First-principles data

compound & space group & system & theory & remark & result & experimental value \\
\hline
La3W2N6 & I4/mmm & (101) surface, 11.7 Å film & r2SCAN+SOC & - & DOS within ~0.2 eV of E_F 0.249 states/eV per atom & - \\
Hf2MoO6 & C2/m & V substituting for Hf, 12.5% V & PBEsol+U & - & calculated largest eigenvalue gap in the neighborhood of the Fermi level 0.845 eV; calculated E_LUMO − E_HOMO 0.000 eV & - \\
HgTl(110) surface & Pm-3m & 5.3 Å thick film & PET-OMat-S (machine-learned potential) & - & surface energy σ 0.21 J m⁻² & - \\
2H-WTe2 & P63/mmc & tungsten-site gold, 1-in-8 replacement & DFT (PBEsol) & doubtful & net μ_spin per cell 0.000 μ_B; maximum local spin moment 0.000 μ_B & - \\
Mg2LaZn2(100) surface & I4/mmm & 8.6 Å thick film & PET-OMat-S (machine-learned potential) & - & surface energy σ 0.79 J m⁻² & - \\
WCo & P63/mmc & (10-10) surface, 8.3 Å film & DFT (PBEsol) & - & work function φ 4.86 eV & - \\
cinnabar-type CdTe & P3121 & Ca substituting for Cd, 8.33% Ca & HSE06 hybrid DFT & - & calculated largest eigenvalue gap in the neighborhood of the Fermi level 1.055 eV; calculated E_LUMO − E_HOMO 1.055 eV & undoped CdTe (phase not stated): band gap 1.5 eV (rounded value) \\
W2TiMoSe8 & Pmm2 & - & optPBE-vdW & doubtful: the average over energy may be far from the value at the Fermi level itself, and can even change the other way & DOS within ~0.4 eV of E_F 0.345 states/eV per atom & - \\
BaPdSiGe2 & I4mm & - & HSE06 hybrid DFT & doubtful: it includes the strain energy of another functional's geometry & ΔH_f -0.58 eV per atom & - \\
Pb4SnS4Se & Cm & (010) surface, 4.2 Å film & HSE03 & - & calculated bandgap 2.02 eV & - \\
W2Mo7Pt3 & Pm & neutral antisite platinum on the molybdenum sublattice (site 1 of 4), 24-site supercell, all Δμ = 0 relative to the elemental phases & DFT (PBEsol) & - & defect formation enthalpy ΔH_f -0.78 eV & - \\
Li2CdSiO4 & Pmn21 & In substituting for Si, 1 in 4 & HSE06 hybrid DFT & doubtful: it includes the strain energy of another functional's geometry & substitution energy E_sub 8.56 eV & - \\
MgBi4O8 & P-1 & - & DFT (PBEsol) & - & ΔH_f -1.34 eV per atom & - \\
CoVO4 & C2/m & (001) surface, 11.8 Å film & HISS & - & calculated bandgap 3.35 eV & - \\
CuAl4 & I4/mmm & neutral H interstitial, 25-atom cell & WC & doubtful: the k-mesh, or the interpolation on it, may be too coarse & DOS within ~0.4 eV of E_F 0.312 states/eV per atom & - \\
CdTiTeO6(11-20) surface & P312 & 5.2 Å thick film & r2SCAN meta-GGA & - & E_vac − E_VBM 7.87 eV & - \\